Calculated properties

compound; functional; remark; E_segr vs the same defect in bulk RuAl (<0 = bound) [eV]
diffusion of the Al vacancy along the Σ7 (321)[-111] symmetric tilt grain boundary in CsCl-type RuAl; RPBE; "not checked against measurements; not relaxed in its magnetic state"; -1.41